{"compound": "amorphous indium-zinc oxide (5:1 In:Zn)", "system": "In atom (bonded to 5 O; 3.80 Å from the defect) at an O vacancy (charge +2; the missing O was bonded to 3 In; nearest metals In at 2.2 Å, In at 2.4 Å, In at 2.7 Å, Zn at 2.9 Å and In at 3.4 Å)", "method": "LAK on r2SCAN geometries", "remark": "such values missed their lab check, which had only other elements; a learned potential made the glass", "¹¹⁵In NQCC (C_Q) [MHz]": 118}
{"compound": "a-InGaZnO (In:Ga:Zn = 2:3:1)", "system": "In atom (bonded to 5 O; to 6 O without the defect; 2.54 Å from the defect) at an O vacancy (charge +2; the missing O was bonded to 3 In and 1 Ga; nearest metals In at 2.4 Å, In at 2.4 Å, In at 2.5 Å, Ga at 2.6 Å and Ga at 2.6 Å)", "method": "r²SCAN", "remark": "such values missed their lab check, which had only other elements; a learned potential made the glass; includes a lasting rearrangement of the glass", "¹¹⁵In NQCC (C_Q) [MHz]": 232, "quadrupolar asymmetry": 0.64}
{"compound": "a-InGaZnO (In:Ga:Zn = 1:1:2)", "system": "In atom (bonded to 5 O; 3.81 Å from the defect) at an O vacancy (charge +2; the missing O was bonded to 1 Ga and 3 Zn; nearest metals Zn at 2.1 Å, Zn at 2.3 Å, Ga at 2.9 Å, Zn at 2.9 Å and Zn at 3.4 Å)", "method": "LAK on r2SCAN geometries", "remark": "such values missed their lab check, which had only other elements; a learned potential made the glass", "¹¹⁵In NQCC (C_Q) [MHz]": 196}
{"compound": "a-InGaZnO (In:Ga:Zn = 1:2:1)", "system": "In atom (bonded to 6 O; 3.53 Å from the defect) at an O vacancy (charge 0; the missing O was bonded to 1 In, 1 Ga and 1 Zn; nearest metals In at 1.3 Å, Ga at 1.7 Å, Zn at 3.2 Å, In at 3.4 Å and Zn at 3.5 Å)", "method": "r²SCAN", "remark": "such values missed their lab check, which had only other elements; a learned potential made the glass; includes a lasting rearrangement of the glass", "¹¹⁵In NQCC (C_Q) [MHz]": 225, "quadrupolar asymmetry": 0.43}